Crystal & Symmetry & System & Method & Remark & Result \\
\hline
MoMnAl & I4mm & - & optB88-vdW & - & volume per atom 13.6 Å^3/atom \\
ZnSiSb₂ & R3m & constrained to the ZnSiBi₂ lattice & SCAN & - & theoretical band gap E_g 0.00 eV \\
LiInBiCl & P6̄m2 & - & GGA-PBE & doubtful & density of states N(E) averaged over approximately E_F ± 0.2 eV 0.890 states/eV per atom \\
ScPb₂TaO₆ & Amm2 & +4.5% biaxial strain parallel to (100), zero out-of-plane strain & GGA-PBE & - & reciprocal of the direction-averaged inverse hole effective mass 0.747 m_e; E(ε) − E(0) 26.88 meV per atom; average in-plane stress (σ_xx + σ_yy)/2 (tensile > 0) 5.931 GPa \\
cubic Laves phase ZrW₂ & - & - & PW91 & - & density of states N(E) averaged over approximately E_F ± 0.2 eV 0.476 states/eV per atom \\
PtSe₂ & - & nanosheet, uniaxial ΔL/L_0 = +1.2% along the in-plane direction orthogonal to a shortest lattice vector & GGA-PBE & - & theoretical band gap E_g 1.30 eV \\
CrMn₅GaGe & Amm2 & strained +5.4% in shear between [001] and [010] & GGA-PBEsol & doubtful & magnetic moment per atom 0.77 μB per atom \\
AsTaF8 & Cmmm & at 1.5 GPa & PBE+D3(BJ) & doubtful & b 7.165 Å \\